First-principles data

formula, symmetry, system, functional, remark, result
"AlMe2Cl adsorbed on GaN(0001), with H on three in four of the top Ga atoms", -, "coverage 0.95 × 10¹⁴ cm⁻², molecular state", rev-vdW-DF2//r²SCAN+rVV10, "not checked against measurements; the slab has an unscreened polarization field; counts from the monomer, though the vapour can be largely dimers; a bond of the surface opens", "energy of adsorption, negative when adsorption is favorable -1.55 eV"
splitting of surface-bound SiN into adsorbed nitrogen and silicon atoms on Ir(111), -, -, RPBE//rev-vdW-DF2, -, forward activation barrier from the adsorbed reactant 0.22 eV
NiCp adsorbed on Al/Ni-terminated NiAl(110) precovered with 2.1 I per nm², -, cell cross-section 0.94 nm^2, optB88-vdW//rev-vdW-DF2, the same calculation in rev-vdW-DF2 missed its lab check on clean surfaces, "formation energy, ΔE_form, using solid Ni, CH4 gas and H2 gas as references 4.79 eV; change in adsorption energy relative to the clean surface (positive = weaker binding) -0.14 eV"
PSG with a 1:8 P:Si atomic ratio (modeled as Si32P4O74), -, "reaction P-O + H2 → P-H + H-O of one molecule with one P-O bond, one representative 1.55 Å P–O bond in a 145° P–O–Si linkage, with 4 O ligands on the attacked P and 1 P and 1 Si on the leaving O", PBE0-D3(BJ) on r²SCAN+rVV10 geometries, the same calculation in r2SCAN+rVV10 missed its lab check on reaction energies; the glass is a bond-switching model, "energy change on reaction, starting from the free gas and the gas-free glass (negative when favoured) 0.39 eV"
an isolated pair of neutral Si and Se atoms, -, "lowest electronic state found, spin-unrestricted", scalar-relativistic r²SCAN, -, total spin squared ⟨S²⟩ at an interatomic distance of 0.5 Å 2.01; total spin squared ⟨S²⟩ at an interatomic distance of 0.6 Å 2.01; total spin squared ⟨S²⟩ at an interatomic distance of 0.7 Å 0.00; total spin squared ⟨S²⟩ at an interatomic distance of 0.8 Å 0.00; total spin squared ⟨S²⟩ at an interatomic distance of 0.9 Å 0.00; total spin squared ⟨S²⟩ at an interatomic distance of 1 Å 0.00
amorphous SiO2 film surface with an areal OH density of 4.1/nm², -, "reaction [C4H10O3P]* + Mo(CO)6 → [C4H10O3P]Mo(CO)5* + CO at a full inhibitor layer of butylphosphonic acid (bound by BuPO3H2 + OH* → PC4H10O3* + H2O; 3.4 per nm²), simulation cell cross-section 1.45 nm²", r²SCAN+rVV10, an unconfirmed saddle; one patch of a glass that a learned potential made; the slab has a lower form, Mo–O distance of the forming or breaking bond in the activated complex 2.86 Å; Mo–C distance of the forming or breaking bond in the activated complex 3.05 Å
3C-SiC (F-43m) with Bi on 6.25% of the C sites (3.0×10²¹ cm⁻³), -, "periodic array of neutral dopants, at the undoped r2SCAN lattice, no spin-orbit coupling", HSE06 on r²SCAN geometries, not checked against measurements; its carriers are neither clearly free nor bound, "CB velocity ratio (doped/undoped, corrected for zone folding, at the EF expected for 1 e⁻ per dopant) 1.1; Bloch character of the unfolded conduction band at the filling level for one electron per dopant atom 64 %; Bi character of the conduction band at the Fermi level corresponding to one electron per dopant 9.7 %; pre-doping CB weight on the replaced atom at EF for 1 e⁻ per dopant 1.5 %"
isolated system of one neutral indium atom and one neutral tellurium atom, -, lowest-energy electronic solution found, scalar-relativistic r²SCAN, -, energy gap between the two lowest electronic configurations found at 0.5 Å 0.68 eV; energy gap between the two lowest electronic configurations found at 0.6 Å 0.80 eV; energy gap between the two lowest electronic configurations found at 0.7 Å 0.16 eV; energy gap between the two lowest electronic configurations found at 0.8 Å 0.11 eV; energy gap between the two lowest electronic configurations found at 0.9 Å 0.93 eV; energy gap between the two lowest electronic configurations found at 2.4 Å 0.76 eV
hydroxylated (-111) surface of monoclinic HfO2 with 2.3 terminal and 2.3 bridging OH groups per nm², -, "C atom (in C7H9Ru; bonded to 3 C and Ru) of the adsorbed product of the step O-H* + Ru(EtCp)(dmpd) → O-Ru(EtCp)* + Hdmpd (dmpd = 2,4-dimethylpentadienyl), at a coverage of 0.76/nm²", PBEsol ΔSCF on r²SCAN+rVV10 geometries, not checked against measurements; the product may have lower forms, "core-level C 1s binding-energy shift (relative to C bonded to 3 C and Ru in gaseous Ru(EtCp)(dmpd), 1.42, 1.43, 1.50 and 2.23 Å from its heavy neighbours) -0.03 eV"
gaseous SbOBr3⁺, -, "doublet, cation of: tribromooxoantimony", ωB97X-D3(BJ), -, Hirshfeld partial charge on antimony 0.66 e; Hirshfeld partial charge on oxygen -0.09 e; Hirshfeld q_min(Br) 0.14 e; maximum Hirshfeld partial charge among the Br atoms 0.15 e; unpaired spin population on antimony from Hirshfeld analysis 0.04; unpaired spin population on oxygen from Hirshfeld analysis 0.94
an isolated pair of neutral Mg and Xe atoms, -, "lowest electronic state found, relative to the separate atoms", scalar-relativistic ωB97M-V, not checked against measurements, energy relative to the separated atoms at R = 1.1 Å 84.93 eV; energy relative to the separated atoms at R = 1.2 Å 60.98 eV; energy relative to the separated atoms at R = 1.3 Å 44.58 eV; energy relative to the separated atoms at R = 1.4 Å 32.80 eV; energy relative to the separated atoms at R = 1.5 Å 24.12 eV; energy relative to the separated atoms at R = 1.6 Å 17.72 eV
low-density amorphous InGaZnO4 (4.75 g/cm³), -, "Ga atom (bonded to 4 O at 1.80 to 1.93 Å), defect-free quenched configuration #2", DFT-r2SCAN, such values missed their lab check; a learned potential made the glass, gallium-71 quadrupolar coupling C_Q 24.6 MHz; EFG tensor asymmetry 0.67
Ru(CH2CHCHCH2)(CO)3 on Ru(0001), -, -, RPBE//rev-vdW-DF2, the same calculation in rev-vdW-DF2 missed its lab check on binding energies, "harmonic ΔG_ads at 200 °C, 10 Pa -0.18 eV; harmonic ΔG_ads at 300 °C, 10 Pa 0.13 eV; harmonic ΔG_ads at 400 °C, 10 Pa 0.45 eV"
the reaction H2* → 2 H* on Si-terminated tetragonal MoSi2(112) precovered with 16.9 Si per nm², -, 1.24 nm² cell, r²SCAN+rVV10//rev-vdW-DF2, the same calculation in rev-vdW-DF2 missed its lab check on clean surfaces' barriers; the surface itself rearranges; the layer rearranges into a lower form than its reference; the layer has a lower arrangement that the search missed; counts from the reactant's rearranged layer, forward activation barrier from the adsorbed reactant 0.77 eV; activation barrier for the back reaction starting from separately adsorbed products 2.33 eV
gas-phase ligand exchange Rh(hfac)(CO)2 + AlH3 → RhH(CO)2 + AlH2(hfac), -, hfac: hexafluoroacetylacetonate, transition-state theory with Eckart tunneling on ωB97M-V//ωB97X-D3(BJ), "not checked against measurements; in ωB97M-V at 300 °C it's limited by collisions, so only an upper bound; overstated, as the saddle lies below the reactants; the pair may be trapped as a complex", common logarithm of the high-pressure limiting rate coefficient in cm³ molecule⁻¹ s⁻¹ at 100 °C -9.4; common logarithm of the high-pressure limiting rate coefficient in cm³ molecule⁻¹ s⁻¹ at 200 °C -9.3; common logarithm of the high-pressure limiting rate coefficient in cm³ molecule⁻¹ s⁻¹ at 300 °C -9.3; common logarithm of the high-pressure limiting rate coefficient in cm³ molecule⁻¹ s⁻¹ at 400 °C -9.2
c-Si, -, "complex of an As substitutional and the N interstitial (As_{Si}–N_{i}), charge 0, Cs symmetry, local vibrational mode: the 3rd highest of 3", DFT-r2SCAN, -, harmonic ¹⁴N → ¹⁵N isotope shift for the defect N atom -3.0 1/cm; ²⁸Si→³⁰Si isotope shift of the harmonic frequency for one Si atom 1.80 Å from the defect's N -10.4 1/cm
clean (110) facet of Mo, -, "reaction MoO2Cl2 → MoO2Cl* + Cl* at a full inhibitor layer of hexamethyldisilazane (bound by SiMe3(NHSiMe3) → SiC3H10N* + SiC3H9*; 1.3 per nm²), less one molecule per cell,, supercell area 1.54 nm², p_gas = 10 Pa", transition-state theory on optB88-vdW//r²SCAN+rVV10, not checked against measurements; an upper limit; with estimated vibrations, "log10(net TOF / s⁻¹) at 250 °C, without competing reactions 4.2; log10(net TOF / s⁻¹) at 400 °C, without competing reactions 4.2; log10(net TOF / s⁻¹) at 550 °C, without competing reactions 4.1"
gaseous FeO2, -, name: iron dioxide, PBE0-D3(BJ)//ωB97X-D3(BJ), not checked against measurements; a ground state's spin is unsure; lacks the spin-orbit correction, adiabatic ionisation potential (AIP) for forming the rearranged cation 9.43 eV
"metal-insulator-metal stack (amorphous HfO2, TiN(001) electrodes, O excess of 5.2 atoms/nm²)", -, "O atom (bonded to 1 B at 1.42 Å, 1 Ti at 2.06 Å and 1 Hf at 2.12 Å; bonded to the added B; 1.9 Å into the amorphous HfO2 from the electrode's outer plane) at interstitial B (2.4 Å into the amorphous HfO2 from the electrode's outer plane) in a stack", PBEsol ΔSCF on r²SCAN geometries, "atoms' shifts narrowly missed their lab check; one small model of the interface; the stack has a lower, rebuilt form; includes a wider rearrangement of the stack", O 1s BE shift vs. the same atom without the defect 1.51 eV; initial-state component of the O 1s CLS vs. the same atom in the defect-free cell 0.75 eV; contribution of final-state screening to the oxygen 1s XPS shift compared with the same atom without the defect 0.76 eV
gaseous Al(NMe2)⁺, -, "doublet, cation of: (dimethylamido)aluminium", ωB97X-D3(BJ), -, Hirshfeld partial charge on aluminum 0.56 e; NMe₂ fragment Hirshfeld charge 0.44 e; unpaired spin population on aluminum from Hirshfeld analysis 0.04; Hirshfeld ρ_spin(NMe₂) 0.96
beta-Si3N4, -, "complex of a C substitutional on Si and a Mg substitutional on Si (CSi–MgSi), in the q = 0 charge state", DFT-r2SCAN, such values missed their lab check, initial-state Si 2p core-level binding energy shift relative to the pristine crystal for an atom 3.8 Å from the defect center 0.16 eV; initial-state Si 2p core-level binding energy shift relative to the pristine crystal for an atom 4.0 Å from the defect center -0.68 eV; initial-state Si 2p core-level binding energy shift relative to the pristine crystal for an atom 4.2 Å from the defect center 0.38 eV; initial-state Si 2p core-level binding energy shift relative to the pristine crystal for an atom 4.5 Å from the defect center -0.63 eV
gas-phase reaction BHI2 → BI + HI, -, -, transition-state theory on ωB97M-V//PBE0-D3(BJ) with Lindemann falloff, this method missed its lab check on main-group rates; the saddle lies below the separated products, log10 of the rate constant in s⁻¹ at 300 °C in 100 Pa of N2 -18.1
gas-phase dissociative electron attachment e⁻ + Ir(C5Me5)(C2H4) → Ir(C2H4)⁻ + C5Me5, -, -, PBE0-D3(BJ)//ωB97X-D3(BJ), not checked against measurements; a ground state's spin is unsure, 0 K thermochemical limit for the reaction 3.40 eV
the gas-phase ion-pair formation e⁻ + AlH2(nPr) → AlH2⁻ + nPr⁺ (rearranged) + e⁻, -, -, CCSD(T)//ωB97X-D3(BJ), not checked against measurements, 0 K thermochemical limit for the reaction 9.45 eV
reaction of Ni(CH2CHCH2)2 with SiH4 to form Ni(CH2CHCH2)(SiH3) and CH3CHCH2 in the gas phase, -, -, CCSD(T)//ωB97X-D3(BJ), "not checked against measurements; the saddle lies below the separated products; a large T1 diagnostic; its basis overbinds saddles with such heavy atoms, so the barrier is probably too low", enthalpy barrier at 298 K with respect to the free reactants on the singlet potential energy surface 54.4 kJ/mol
"F-covered InP(110) at a coverage of 4.1 F atoms/nm², starting from the clean surface", -, "removal of one surface atom as PF3(g), 1.47 nm^2 surface supercell", HSE06//r²SCAN+rVV10, "not checked against measurements; a rebuilt layer, which a real surface needn't reach; an upper bound", "minimum removal energy over the sites sampled, any ligands coming from the surface 0.39 eV"
Ni diffusion in the Σ9 symmetric tilt grain boundary of fcc Ag with (221) boundary plane and [1-10] tilt axis, -, -, DFT-r2SCAN, this method missed its lab check, migration activation energy Em of interstitial(cy) Ni parallel to [1-10] 0.53 eV; migration activation energy Em of interstitial(cy) Ni parallel to [11-4] 0.93 eV
SiH2N(CH3)2(ads) on the mixed Si–Ti termination of C54-TiSi2(131) (unit cell edges a < b < c), -, -, optB88-vdW//rev-vdW-DF2, the same calculation in rev-vdW-DF2 missed its lab check, "energy of formation from CH4(g), NH3(g), SiH4(g) and H2(g) -0.61 eV"
gas-phase dissociative ionization e⁻ + YCl2(OMe) → YCl(OMe) + Cl⁺ + 2 e⁻, -, -, CCSD(T)//ωB97X-D3(BJ), not checked against measurements, 0 K thermochemical limit for the reaction 18.20 eV
amorphous Al2O3, -, "one Ne atom, at one cell's lowest site, centred 2.51 Å from the nearest atom of the undisturbed glass, closest contact Ne to O 2.60 Å, at rest", r²SCAN+rVV10, a learned potential made the glass, "highest harmonic vibrational wavenumber of the guest in the rigid glass 210 1/cm; 2nd highest guest harmonic frequency in the frozen-host approximation 160 1/cm; guest harm. vib. freq. (3rd highest, glass fixed) 130 1/cm"
Ruddlesden-Popper Ca3Hf2O7, -, "(001) film at -2% biaxial strain, space group Cmc21, the ideal Ruddlesden-Popper cell's axes a ≤ b", r²SCAN+rVV10, not checked against measurements, lattice constant a 3.923 Å; lattice parameter b 3.923 Å; c-axis length 20.097 Å; formula unit volume Vfu 154.64 Å3; mean bridging-anion bond angle between neighbouring octahedra 146.0 deg
Zr2Ga3, Fdd2, "r2SCAN structure, axes c < a < b", r²SCAN + Boltzmann transport with a constant mean free path, this method missed its lab check, "low-field ordinary Hall constant at 295 K for a field applied along the a direction (positive if hole-like) 3.47 ×10⁻¹⁰ m³/C; weak-field ordinary Hall coefficient at 295 K with the magnetic field along the b axis 1.28 ×10⁻¹⁰ m³/C; RH (ordinary, B → 0, B ∥ c, T = 295 K, negative if electron-like) 9.18 ×10⁻¹⁰ m³/C; directional mean of the ordinary Hall coefficient for ωcτ ≪ 1 at 295 K (RH < 0 for electrons) 4.64 ×10⁻¹⁰ m³/C"